[PBEsol] elemental tantalum in Im-3m, substitutional Pd on the Ta site at the 1/2⟨111⟩ 71° mixed dislocation, Burgers vector b = 1/2⟨111⟩, ξ = ⟨111⟩, glide on (110), linear defect density of 1 per 8.5 Å: d_NN(Pd) at the dislocation core = 2.57 Å, Löwdin atomic charge of Pd at the dislocation core = 0.39 e, distance of the lowest-energy site from the dislocation core centre = 1.4 Å, excess Voronoi volume of the lowest-energy site, evaluated in the undecorated dislocation core = -4.4 %